Crystal	Symmetry	Case	Functional	Remark	Specific surface energy [J m-2]
trigonal AgCo (10-10)	P-3m1	7.0 Å slab	EAM (force field)	-	1.10
Mg4IrPtIn2	P-6m2	(11-20) surface, 4.6 Å film	HSE06 hybrid DFT	doubtful: it includes the strain energy of another functional's geometry	0.90
Ti2Sn	I4/mmm	(001) surface, 4.5 Å film	r2SCAN meta-GGA	-	2.51
hexagonal Ni<sub>2</sub>BaSi (10-10)	P6<sub>3</sub>/mmc	13.9 Å slab	DFT (PBEsol)	-	1.41
rhombohedral Cd<sub>2</sub>Mg<sub>2</sub>KAs<sub>3</sub> (11-20)	R-3m	11.0 Å slab	PET-MAD-S 1.6 (machine-learned potential)	-	0.56
rhombohedral Zn<sub>3</sub>Be<sub>2</sub>Se<sub>5</sub> (11-20)	R3m	3.8 Å slab	r2SCAN meta-GGA	-	0.31
tetragonal Rh<sub>2</sub>CaGeP (100)	I4mm	6.0 Å slab	DFT (PBEsol)	-	1.48
cubic SnInSr<sub>2</sub> (110)	Fm-3m	11.3 Å slab	r2SCAN meta-GGA	-	0.53
tetragonal AgY<sub>4</sub>La (110)	P4/mmm	10.1 Å slab	r2SCAN meta-GGA	-	0.89
orthorhombic molybdenum hemicarbide (001)	Pnnm	10.5 Å slab	HISS	doubtful: it includes the strain energy of another functional's geometry	3.50
cubic elemental manganese (001)	Pm-3n	11.5 Å slab	SevenNet-l3i5 (machine-learned potential)	-	2.63
rhombohedral NbZrHf<sub>2</sub>N<sub>3</sub> (11-20)	R3m	4.8 Å slab	DFT (PBEsol)	-	2.43
cubic Al<sub>2</sub>CuRu (110)	Fm-3m	8.4 Å slab	HSE06 hybrid DFT	doubtful: it includes the strain energy of another functional's geometry	1.51
orthorhombic Ag<sub>2</sub>Au (100)	Immm	5.7 Å slab	r2SCAN meta-GGA	-	1.08
cubic BiPdAs (001)	P2<sub>1</sub>3	9.5 Å slab	PET-MAD-S 1.6 (machine-learned potential)	-	0.58
cubic CoNbGe (110)	F-43m	14.0 Å slab	r²SCAN+rVV10	doubtful: it includes the strain energy of another functional's geometry	2.93
rhombohedral InZnAuBa (11-20)	R3m	4.5 Å slab	r2SCAN meta-GGA	-	0.65
HfTaC2	P4/nmm	(101) surface, 9.0 Å film	optB88-vdW	doubtful: it includes the strain energy of another functional's geometry	3.98
cubic BiAuSr (110)	F-43m	7.5 Å slab	PET-OMat-S (machine-learned potential)	-	0.47
Ti2PtCuAl2	P-6m2	(11-20) surface, 8.7 Å film	DFT (PBEsol)	-	1.93
rhombohedral Y<sub>4</sub>N<sub>3</sub> (11-20)	R-3m	3.5 Å slab	MACE-MPA-0 (machine-learned potential)	-	0.87
tetragonal AlMoHf<sub>6</sub> (100)	I4/mmm	9.0 Å slab	HSE06 hybrid DFT	doubtful: it includes the strain energy of another functional's geometry	1.85
hexagonal AlTaZrC (10-10)	P6<sub>3</sub>mc	13.7 Å slab	r2SCAN meta-GGA	-	2.75
monoclinic Sn<sub>4</sub>Au<sub>4</sub>Cu<sub>3</sub>In (100)	C2/m	19.9 Å slab	HSE06 hybrid DFT	doubtful: it includes the strain energy of another functional's geometry	0.65